DFT results

When a (100)-oriented surface of FeB-type TiSi (terminated by Ti over Si) is calculated with r2SCAN, the outer atoms move out from slab middle (Ti) is -0.34 Å. When a (101)-oriented surface of GeS (space group P4/nmm) (terminated by S over Ge) is calculated with r²SCAN+rVV10, the outer atoms move out from slab middle (S) is 0.26 Å. We ran r2SCAN on a (001)-oriented surface of Eu<sub>2</sub>PdH<sub>4</sub> (space group Pnma) (terminated by Eu over 2 H) and found that its outer atoms move out from slab middle (Eu) is -0.06 Å. We ran r2SCAN on the (001) surface of Na2ZrGe2O7 (space group P-1) (ending in NaO over GeO2) and found that its outer atoms move out from slab middle (O) is -0.01 Å and its outer atoms move out from slab middle (Na) is -0.19 Å.